{"formula": "Ta5WMo6", "sg": "Immm", "xc": "vdW-DF-cx", "electronic density of states near the Fermi level (within about 0.4 eV) [states/eV per atom]": 0.615}